[rev-vdW-DF2] In2TeSe (P6_3mc): incompressibility = 23 GPa
[PBE+D3(BJ)] Hf2ZrS6 (P-3m1), neutral Zr-site vacancy (V_Zr), supercell of 36 atoms: average displacement of first-nearest-neighbor atoms away from the defect site = -0.037 Å, largest atomic shift in the host crystal = 0.056 Å
[HSEsol] HfSnO4 (Pnc2): theoretical minimum direct band gap = 4.720 eV
[r2SCAN meta-GGA] rock-salt SnTe (Fm-3m), (001) surface, 15.7 Å film: surface energy per unit area = 0.2 J m⁻²
[DFT (PBEsol)] Na3Li3Cl4I2(1 1 0) surface (P2/m), 10.4 Å thick layer: mean NN distance = 2.490 Å, slab thickness d between the centres of the outermost atoms = 8.993 Å, shortest nearest-neighbor distance = 2.277 Å
[MS2] TaNbCo4 (F-43m), neutral Co antisite on the Nb site (Co_Nb), supercell of 24 atoms: N(E) within ~0.4 eV of EF = 0.914 states/eV per atom, spin polarization P close to the Fermi level = 3.34 %, net μ_spin per cell = 20.08 μB, maximum spin magnetic moment on a single atom = 1.660 μB
[DFT (PBE)] α-NaS (P-62m), (10-10) surface, 11.1 Å film: surface energy per unit area = 0.4 J m⁻²
[DFT (PBEsol)] Rb2KAsCl6 (Fm-3m): E_form = -1.5 eV atom⁻¹
[DFT-LDA] Co2AsSb(0 1 0) surface (Cm), 11.0 Å thick layer: vacuum work function = 5.0 eV
[r2SCAN meta-GGA] Ga3Al2As5 (R3m) (remark: doubtful: it includes the strain energy of another functional's geometry): E_form = -0.5 eV atom⁻¹
[WC] Li4PH(0 0 1) surface (I4_1/a), 12.1 Å thick layer (remark: doubtful: it includes the strain energy of another functional's geometry): surface energy per unit area = 0.7 J m⁻²
[PET-OMAD-S (machine-learned potential)] ZrTiAs2Br2 (P2/m) (remark: doubtful: it includes the strain energy of another functional's geometry): E_form = -0.8 eV atom⁻¹
[DFT-LDA] HfSTe, sheet: vacuum work function = 5.0 eV
[DFT (PBEsol)] Sc2TiSiO7 (Cm), neutral Sc-site vacancy (V_Sc), supercell of 33 atoms (remark: doubtful): net μ_spin per cell = 1 μB
[DFT (PBE)] ScTaFeCo(1 1 0) surface (P4mm), 4.3 Å thick layer: surface energy per unit area = 1.8 J m⁻²
[PET-MAD-S 1.6 (machine-learned potential)] NaLaZn3CdP4 (Pm): incompressibility = 64 GPa
[DFT (PBE)] GaAlAs2 (P3m1), Mg substituting for Al (site 3 of 3), 1 in 9 (remark: doubtful: it includes the strain energy of another functional's geometry): substitutional energy = 0.7 eV
[PET-MAD-S 1.6 (machine-learned potential)] Li2PdAl (F-43m), neutral Al-site vacancy (V_Al), 64-atom cell, μi = μi(pure element): energy of formation = 1.2 eV
[PBE+rVV10L] TiCoSi (P31m), Bi incorporated on the Si sublattice (Bi_Si) (next to 3 Co and 6 Ti), 1 out of 9 (remark: doubtful: it includes the strain energy of another functional's geometry): substitutional energy = 3.0 eV
[DFT (PBE)] Al3As3N8 (Pm), neutral N-site vacancy (V_N) (site 4 of 8), 28-atom cell, μi = μi(pure element): energy of formation = -0.1 eV
[DFT-LDA] InGaSeTe (P-6m2): theoretical energy gap between occupied and unoccupied states = 0.000 eV
[DFT (PBE)] ZrSiC2 (P63mc), Ta substituting for Zr, 1 in 8 (remark: doubtful: it includes the strain energy of another functional's geometry): substitutional energy = 0.6 eV
[PBE+D3(BJ)] Mo2SSe3 (Pmn2_1), sheet, thickness 1 layer (remark: doubtful): IP = 5.6 eV
[PET-OMAD-S (machine-learned potential)] Ge3Si5 (P1), In substituting for Si (site 5 of 5), 1 in 20: substitutional energy = 0.9 eV
[SevenNet-l3i5+D3(BJ) (machine-learned potential)] Mg4ZnO5(1 0 0) surface (C2/m), 17.2 Å thick layer: surface energy per unit area = 3.3 J m⁻²
[DFT (PBEsol)] PbMgSeTe (R3m), neutral Se vacancy, 28-atom cell, from the pure elements: energy of formation = 2.7 eV
[DFT (PBEsol)] BaCuF4(0 1 0) surface (Cmc2_1), 14.3 Å thick layer: vacuum work function = 5.9 eV
[PET-OMat-S (machine-learned potential)] TaNb3P4 (C2): shear modulus (VRH average) = 110.2 GPa, E_VRH = 276.8 GPa, ω_max(Γ) of the simulation cell = 390.1 1/cm, ΔH_mix relative to NbP (I41md) and TaP (I41md) = 0.084 meV per atom, Poisson's ratio (Voigt–Reuss–Hill average) = 0.256, isotropic aggregate VP = 6.680 km/s
[rev-vdW-DF2] AgTaS3 (Cmcm), (110) surface, 6.6 Å film: theoretical band-gap energy = 0.4 eV
[DFT-LDA] hcp Zr, neutral H in an interstitial position (H_i), supercell of 36 atoms: N(E) within ~0.4 eV of EF = 1.098 states/eV per atom
[DFT (PBEsol)] Al3In(1 0 0) surface (I4/mmm), 4.2 Å thick layer: vacuum work function = 4.4 eV
[r²SCAN+rVV10] Bi4I3Br (Cm), Pb incorporated on the Bi sublattice (Pb_Bi) (site 3 of 4), 1 out of 12 (remark: doubtful): net μ_spin per cell = 0.500 μB, maximum spin magnetic moment on a single atom = 0.187 μB